Simulation summary

crystal & space group & system & method & result \\
\hline
Zr$_{3}$Ge$_{3}$N$_{8}$ & C2 & - & PET-MAD-S 1.6 (machine-learned potential) & lowest Γ-point phonon frequency excluding acoustic modes (imaginary reported as negative) 53.71 cm⁻¹ \\
CuAl$_{2}$ & I4/mcm & at 9 GPa & SevenNet-0 (machine-learned potential) & enthalpy relative to the I4/mmm phase -26.81 meV atom⁻¹ \\
Zn$_{2}$MgO$_{3}$ & P$\bar{3}$m1 & - & PBE & ε$_{s}$ 22 \\
C14 Mn$_{2}$Zr & - & +1.5% axial strain along [11$\bar{2}$0] at fixed cross-section & PET-OMat-S (machine-learned potential) & energy relative to the unstrained structure 1.550 meV atom⁻¹; σ (uniaxial, tension positive) 2.249 GPa \\